compound; system; method; remark; computed band gap (counting any defect levels) [eV]
tetragonal (P42/nmc) ZrO2 with Ga on 12.5% of the cation sites and Nb on 12.5% of the cation sites; stress-free, one quasi-random Zr24Ga4Nb4O64 cell; GGA-PBEsol; "not checked against measurements; the tetragonal cell is distorted, and is tetragonal only on average"; 3.0